Simulation summary

PBE gives the (010) surface of Zn5S2SeTe2 (space group Imm2) (8.2 Å film) a conduction band minimum below the vacuum level of 3.75 eV.
PBEsol gives the (010) surface plane of Ge5 S1 Te4 (space group Cm, No. 8) (film thickness 6.1 Å) a VBM depth below vacuum of 4.59 eV.
r²SCAN predicts that As1 Ca2 P5 (space group Cm, No. 8) has a calculated density of 3.092 g cm⁻³, a mean nearest-neighbour (NN) spacing of 2.394 Å, a length of lattice vector a of 8.746 Å, a lattice constant b of 7.307 Å, a unit-cell parameter c of 5.655 Å and a β angle of the conventional unit cell of 112.9 deg.
PBEsol predicts that K substituting for Sr in Sr2HfRuO6 (space group I4/m) (1 in 6) has a DOS spin polarization near EF of -45.91 %.
PBE+rVV10L predicts that the (100) surface of PdNiGe2 (space group Pmn21) (3.6 Å film) has a calculated bandgap of 0.00 eV.
PBEsol predicts that Na substituting for Hf in Hf2TaNbN4 (space group P-6m2) (1 in 8) has a near-Fermi-level density of states (DOS, window half-width ≈ 0.4 eV) of 0.286 states/eV per atom.
PBEsol gives Si substituting for Ga in GaAlAsBi (space group I212121) (under +2% of biaxial strain in the (001) plane ({001} on the underlying tetragonal axes), 25% Si) a length of lattice vector a of 6.132 Å, a lattice constant b of 6.136 Å, a unit-cell parameter c of 11.58 Å, a mean distance between the dopant and its 4 nearest neighbours of 2.575 Å and a per-atom volume change ΔV/V0 of -0.658 %.
PBE predicts that the (112̄0) surface plane of Ca1 Cd2 P2 (space group P3̄m1, No. 164) (film thickness 4.3 Å) (remark: doubtful: it includes the strain energy of another functional's geometry) has a surface energy σ of 0.65 J m⁻².
LDA gives the (10-10) surface of Pb4S3Se (space group R-3m) (6.2 Å film) a calculated Eg^dir of 0.424 eV.
optB88-vdW gives neutral interstitial carbon in bcc Ba (supercell of 32 atoms) a near-Fermi-level density of states (DOS, window half-width ≈ 0.4 eV) of 1.463 states/eV per atom.
PBEsol predicts that the (110) surface plane of L10 FePd (film thickness 3.8 Å) has a mean nearest-neighbour (NN) spacing of 2.502 Å, a distance between the top and bottom atomic planes of the slab of 1.911 Å and a shortest nearest-neighbor distance of 2.457 Å.
PBE+D3(BJ) gives bismuth-site silicon in Bi1 Sb1 Te3 (space group R3m, No. 160) (1/7 substitution) a length of lattice vector a of 4.291 Å, a unit-cell parameter c of 30.15 Å, a mean distance between the dopant and its 6 nearest neighbours of 3.017 Å and a per-atom volume change ΔV/V0 of -1.338 %.